Simulation summary

Task: estimate the DFT-HSE06 result for the (110) surface of Hf5C4N (I4/m) (10.3 Å film) (remark: doubtful).
Answer: work function 3.3 eV

Q: What does DFT (LDA) give for lead on the bismuth site (Pb(Bi)) in a sheet of MgZnBi (1 out of 8) (remark: doubtful)?
A: The work function is 4.0 eV.